Calculated properties

r²SCAN+DMFT at 600 K with a fixed double counting predicts that Mn2CuBe7Al2 (R-3m) (double counting: fixed, bands: r2scan, kelvin: 600) has a magnetic ions' share of the states at the poorer edge of the gap by DMFT, taken as 0 if there is no gap or a wide band sets it of 0.00 %.